We ran DFT-r2SCAN on La2Ru2Si2C in C2/m and found that its 3p orbital population per Si atom (occupied states) is 2.7, its silicon 3p band centre (filled states only, Fermi level at zero) is -2.96 eV, its 2p orbital population per C atom (occupied states) is 3.0 and its carbon 2p band centre (filled states only, Fermi level at zero) is -4.09 eV. When ScCr$_{2}$Ga$_{4}$ in I4/mmm, no. 139 is calculated with DFT-r2SCAN, the 4p orbital population per Ga atom (occupied states) is 2.3 and the gallium 4p band centre (filled states only, Fermi level at zero) is -3.91 eV. When WMoSeS3 in P3m1 is calculated with r²SCAN+rVV10, the 5d orbital population per W atom (occupied states) is 4.9, the 4d orbital population per Mo atom (occupied states) is 5.2, the mean energy of the filled molybdenum 4d states measured from the valence band edge is -3.37 eV, the 4p orbital population per Se atom (occupied states) is 4.2, the mean energy of the filled selenium 4p states measured from the valence band edge is -3.43 eV and the 3p orbital population per S atom (occupied states) is 4.3. We ran r²SCAN+rVV10 on Rb$_{8}$Zr$_{6}$GeBr$_{20}$ in Fm$\bar{3}$m, no. 225 and found that its 4p orbital population per Ge atom (occupied states) is 2.9, its mean energy of the filled germanium 4p states measured from the valence band edge is -3.91 eV, its 4p orbital population per Br atom (occupied states) is 5.5 and its mean energy of the filled bromine 4p states measured from the valence band edge is -4.92 eV. We ran DFT-r2SCAN on Cs2H6TeO6Cl2 in P21/c and found that its 5p orbital population per Te atom (occupied states) is 1.4, its mean energy of the filled tellurium 5p states measured from the valence band edge is -6.11 eV, its 3p orbital population per Cl atom (occupied states) is 5.7, its mean energy of the filled chlorine 3p states measured from the valence band edge is -0.24 eV, its 2p orbital population per O atom (occupied states) is 5.0 and its mean energy of the filled oxygen 2p states measured from the valence band edge is -2.89 eV. We ran DFT-r2SCAN on Y$_{2}$AsS in R$\bar{3}$m, no. 166 and found that its 4d orbital population per Y atom (occupied states) is 2.0, its 4s orbital population per As atom (occupied states) is 1.5, its arsenic 4s band centre (filled states only, Fermi level at zero) is -11.46 eV, its 4p orbital population per As atom (occupied states) is 3.9, its arsenic 4p band centre (filled states only, Fermi level at zero) is -3.32 eV and its 3p orbital population per S atom (occupied states) is 4.7. When YSi in Cmcm, no. 63 is calculated with DFT-r2SCAN, the 4d orbital population per Y atom (occupied states) is 2.2, the yttrium 4d band centre (filled states only, Fermi level at zero) is -2.09 eV, the 3p orbital population per Si atom (occupied states) is 3.0 and the silicon 3p band centre (filled states only, Fermi level at zero) is -2.96 eV. When CaCrOTe$_{2}$ in C2/m, no. 12 is calculated with DFT-r2SCAN, the 5p orbital population per Te atom (occupied states) is 4.5 and the tellurium 5p band centre (filled states only, Fermi level at zero) is -2.44 eV. When La$_{3}$AuO$_{6}$ in P2/m, no. 10 is calculated with DFT-r2SCAN, the 2p orbital population per O atom (occupied states) is 4.8 and the mean energy of the filled oxygen 2p states measured from the valence band edge is -1.83 eV. We ran DFT-r2SCAN on La3HfPd12 in P4/mmm and found that its 5d orbital population per La atom (occupied states) is 2.2, its lanthanum 5d band centre (filled states only, Fermi level at zero) is -3.03 eV, its 4f orbital population per La atom (occupied states) is 0.3, its lanthanum 4f band centre (filled states only, Fermi level at zero) is -2.57 eV, its 5d orbital population per Hf atom (occupied states) is 2.7 and its hafnium 5d band centre (filled states only, Fermi level at zero) is -3.35 eV. When Na2AgU2Se6 in C2/m is calculated with r²SCAN+rVV10, the 4d orbital population per Ag atom (occupied states) is 9.9, the mean energy of the filled silver 4d states measured from the valence band edge is -3.52 eV, the 6d orbital population per U atom (occupied states) is 2.5, the 5f orbital population per U atom (occupied states) is 2.8, the mean energy of the filled uranium 5f states measured from the valence band edge is -1.16 eV and the 4p orbital population per Se atom (occupied states) is 4.5. When PaCoGeH in P-6m2 is calculated with DFT-r2SCAN, the 6d orbital population per Pa atom (occupied states) is 3.1, the protactinium 6d band centre (filled states only, Fermi level at zero) is -3.57 eV, the 5f orbital population per Pa atom (occupied states) is 1.7, the protactinium 5f band centre (filled states only, Fermi level at zero) is -1.30 eV, the 3d orbital population per Co atom (occupied states) is 7.8 and the cobalt 3d band centre (filled states only, Fermi level at zero) is -2.05 eV. When MgCu$_{3}$ in P6$_{3}$/mmc, no. 194 is calculated with DFT-r2SCAN, the 3d orbital population per Cu atom (occupied states) is 9.8 and the copper 3d band centre (filled states only, Fermi level at zero) is -3.14 eV. When Cs$_{3}$RbTe$_{2}$O$_{8}$ in P$\bar{3}$m1, no. 164 is calculated with DFT-r2SCAN, the 5p orbital population per Te atom (occupied states) is 1.4, the mean energy of the filled tellurium 5p states measured from the valence band edge is -3.31 eV, the 2p orbital population per O atom (occupied states) is 5.0 and the mean energy of the filled oxygen 2p states measured from the valence band edge is -1.05 eV. When Ca$_{2}$Pt$_{7}$GaAs$_{3}$ in I$\bar{4}$m2, no. 119 is calculated with DFT-r2SCAN, the 4s orbital population per As atom (occupied states) is 1.6, the arsenic 4s band centre (filled states only, Fermi level at zero) is -12.30 eV, the 4p orbital population per As atom (occupied states) is 3.8 and the arsenic 4p band centre (filled states only, Fermi level at zero) is -4.57 eV. We ran DFT-r2SCAN on Mg$_{6}$PtAu$_{5}$ in Immm, no. 71 and found that its 5d orbital population per Pt atom (occupied states) is 9.5, its platinum 5d band centre (filled states only, Fermi level at zero) is -3.14 eV, its 5d orbital population per Au atom (occupied states) is 9.8 and its gold 5d band centre (filled states only, Fermi level at zero) is -5.10 eV. When La$_{2}$Fe$_{4}$Sb$_{5}$ in Cm, no. 8 is calculated with DFT-r2SCAN, the 5s orbital population per Sb atom (occupied states) is 1.6, the antimony 5s band centre (filled states only, Fermi level at zero) is -9.68 eV, the 5p orbital population per Sb atom (occupied states) is 3.6 and the antimony 5p band centre (filled states only, Fermi level at zero) is -3.09 eV. We ran DFT-r2SCAN on Sc$_{2}$CrAgC in P4/mmm, no. 123 and found that its 3d orbital population per Sc atom (occupied states) is 1.8, its scandium 3d band centre (filled states only, Fermi level at zero) is -1.97 eV, its 3d orbital population per Cr atom (occupied states) is 4.9, its chromium 3d band centre (filled states only, Fermi level at zero) is -2.11 eV, its 4d orbital population per Ag atom (occupied states) is 9.7 and its silver 4d band centre (filled states only, Fermi level at zero) is -4.92 eV. When Pa$_{2}$O$_{4}$Se in R$\bar{3}$m, no. 166 is calculated with DFT-r2SCAN, the 6d orbital population per Pa atom (occupied states) is 1.6, the mean energy of the filled protactinium 6d states measured from the valence band edge is -5.02 eV, the 5f orbital population per Pa atom (occupied states) is 1.5, the mean energy of the filled protactinium 5f states measured from the valence band edge is -3.58 eV, the 2p orbital population per O atom (occupied states) is 4.5 and the mean energy of the filled oxygen 2p states measured from the valence band edge is -4.36 eV. We ran DFT-r2SCAN on HfNb$_{5}$ in Cmmm, no. 65 and found that its 5d orbital population per Hf atom (occupied states) is 3.0, its hafnium 5d band centre (filled states only, Fermi level at zero) is -1.63 eV, its 4d orbital population per Nb atom (occupied states) is 4.3 and its niobium 4d band centre (filled states only, Fermi level at zero) is -1.60 eV. When Mg$_{2}$Au$_{2}$Ga$_{3}$ in C2/m, no. 12 is calculated with DFT-r2SCAN, the 5d orbital population per Au atom (occupied states) is 9.6, the gold 5d band centre (filled states only, Fermi level at zero) is -5.79 eV, the 4s orbital population per Ga atom (occupied states) is 1.3, the gallium 4s band centre (filled states only, Fermi level at zero) is -6.77 eV, the 4p orbital population per Ga atom (occupied states) is 2.6 and the gallium 4p band centre (filled states only, Fermi level at zero) is -3.88 eV. When Cr$_{2}$MnGa in Imm2, no. 44 is calculated with DFT-r2SCAN, the 3d orbital population per Cr atom (occupied states) is 5.1, the chromium 3d band centre (filled states only, Fermi level at zero) is -2.50 eV, the 3d orbital population per Mn atom (occupied states) is 5.6, the manganese 3d band centre (filled states only, Fermi level at zero) is -3.46 eV, the 4s orbital population per Ga atom (occupied states) is 1.2 and the gallium 4s band centre (filled states only, Fermi level at zero) is -7.49 eV. We ran r²SCAN+U on Rb4KNp3O12 in I4/mmm and found that its 4p orbital population per Rb atom (occupied states) is 5.9, its mean energy of the filled rubidium 4p states measured from the valence band edge is -9.01 eV, its 3p orbital population per K atom (occupied states) is 5.9, its mean energy of the filled potassium 3p states measured from the valence band edge is -11.32 eV, its 6d orbital population per Np atom (occupied states) is 1.7 and its mean energy of the filled neptunium 6d states measured from the valence band edge is -3.11 eV. When TiPtZn in P-3m1 is calculated with DFT-r2SCAN, the 3d orbital population per Ti atom (occupied states) is 3.0, the titanium 3d band centre (filled states only, Fermi level at zero) is -2.40 eV, the 5d orbital population per Pt atom (occupied states) is 9.0, the platinum 5d band centre (filled states only, Fermi level at zero) is -4.13 eV, the 3d orbital population per Zn atom (occupied states) is 10 and the zinc 3d band centre (filled states only, Fermi level at zero) is -7.46 eV. When C$_{16}$H$_{10}$CdCl$_{2}$N$_{10}$S$_{2}$ in P$\bar{1}$, no. 2 is calculated with r²SCAN+rVV10, the 4d orbital population per Cd atom (occupied states) is 10, the mean energy of the filled cadmium 4d states measured from the valence band edge is -6.85 eV, the 2p orbital population per C atom (occupied states) is 2.5, the mean energy of the filled carbon 2p states measured from the valence band edge is -5.16 eV, the 2p orbital population per N atom (occupied states) is 3.4 and the mean energy of the filled nitrogen 2p states measured from the valence band edge is -4.33 eV. When C$_{13}$H$_{10}$N$_{2}$O$_{2}$ in P$\bar{1}$, no. 2 is calculated with r²SCAN+rVV10, the 2p orbital population per C atom (occupied states) is 2.8, the mean energy of the filled carbon 2p states measured from the valence band edge is -4.47 eV, the 1s orbital population per H atom (occupied states) is 0.7, the mean energy of the filled hydrogen 1s states measured from the valence band edge is -5.46 eV, the 2p orbital population per O atom (occupied states) is 4.7 and the mean energy of the filled oxygen 2p states measured from the valence band edge is -3.16 eV. We ran DFT-r2SCAN on Mg$_{6}$Ir$_{5}$Cu in Cmmm, no. 65 and found that its 5d orbital population per Ir atom (occupied states) is 8.6, its iridium 5d band centre (filled states only, Fermi level at zero) is -1.97 eV, its 3d orbital population per Cu atom (occupied states) is 9.8 and its copper 3d band centre (filled states only, Fermi level at zero) is -2.84 eV. When Sr$_{4}$WN$_{4}$Cl$_{2}$ in P2$_{1}$/m, no. 11 is calculated with DFT-r2SCAN, the 5d orbital population per W atom (occupied states) is 3.6, the mean energy of the filled tungsten 5d states measured from the valence band edge is -3.02 eV, the 2p orbital population per N atom (occupied states) is 4.4, the mean energy of the filled nitrogen 2p states measured from the valence band edge is -1.60 eV, the 3p orbital population per Cl atom (occupied states) is 5.8 and the mean energy of the filled chlorine 3p states measured from the valence band edge is -4.30 eV. When LaPd$_{15}$Bi$_{4}$ in P4/mmm, no. 123 is calculated with DFT-r2SCAN, the 6s orbital population per Bi atom (occupied states) is 1.7, the bismuth 6s band centre (filled states only, Fermi level at zero) is -11.52 eV, the 6p orbital population per Bi atom (occupied states) is 3.0 and the bismuth 6p band centre (filled states only, Fermi level at zero) is -4.67 eV. When Hf$_{2}$Ta$_{3}$Ru in P6$_{3}$/mmc, no. 194 is calculated with DFT-r2SCAN, the 5d orbital population per Hf atom (occupied states) is 2.9, the hafnium 5d band centre (filled states only, Fermi level at zero) is -1.51 eV, the 5d orbital population per Ta atom (occupied states) is 4.0, the tantalum 5d band centre (filled states only, Fermi level at zero) is -1.94 eV, the 4d orbital population per Ru atom (occupied states) is 7.3 and the ruthenium 4d band centre (filled states only, Fermi level at zero) is -2.88 eV. When La$_{3}$UO$_{6}$Cl$_{3}$ in P6$_{3}$/m, no. 176 is calculated with DFT-r2SCAN, the 5f orbital population per U atom (occupied states) is 2.4, the mean energy of the filled uranium 5f states measured from the valence band edge is -2.22 eV, the 2p orbital population per O atom (occupied states) is 4.6, the mean energy of the filled oxygen 2p states measured from the valence band edge is -2.45 eV, the 3p orbital population per Cl atom (occupied states) is 5.4 and the mean energy of the filled chlorine 3p states measured from the valence band edge is -2.24 eV. We ran DFT-r2SCAN on Ti4W2Ge3C3 in C2/c and found that its 3d orbital population per Ti atom (occupied states) is 2.9, its titanium 3d band centre (filled states only, Fermi level at zero) is -2.89 eV, its 5d orbital population per W atom (occupied states) is 4.9, its tungsten 5d band centre (filled states only, Fermi level at zero) is -3.83 eV, its 4s orbital population per Ge atom (occupied states) is 1.4 and its germanium 4s band centre (filled states only, Fermi level at zero) is -9.12 eV.